Calculated properties

When IrCoCu2Al4 [No. 35] is calculated with DFT-PBEsol (remark: doubtful), the λ is 0.145 and the mean free path of electrons at 300 K is 58.36 nm.